CuV (space group No. 221) | PBEsol+DMFT | largest local d moment surviving at long times in the paramagnet: 1.215 Bohr magnetons | maximum instantaneous local moment of a d shell: 2.330 Bohr magnetons | mass enhancement factor: 2.171
Ni4Sr3BaSi4 (space group No. 107) | PET-OMAD-S (machine-learned potential) (remark: without LO-TO splitting) | ω_max(Γ): 355 cm⁻¹
half-Heusler TiPtGe (space group F-43m) | HSE06 | mean atomic volume: 17.4 A^3/atom
ZrHfBa2P4 (space group No. 10) | BEEF-vdW | formation energy per atom: -1.16 eV atom⁻¹